{"formula": "SiO2 on a Si(110) substrate", "case": "Si dangling bond (backed by three Si, a centre of the Pb family) near the interface, 0.8 Å into the Si from interface 2, total charge 0, reaction: Si• + H2 → Si-H + H", "xc": "r2SCAN", "remark": "one path at one site in one model; the released atom ends up bonded, not free; the same calculation in HSE06 missed its lab check", "initial-state energy on the reaction path, measured from the bare neutral dangling bond and isolated H2 [eV]": 0.15, "ΔETS vs. DB⁰ + H2(g) [eV]": 1.14, "final-state energy, EFS, with the bare neutral dangling bond and H2 in the gas phase as the energy zero [eV]": 0.83, "reaction energy referenced to isolated reactants, with the products fully separated [eV]": 1.34}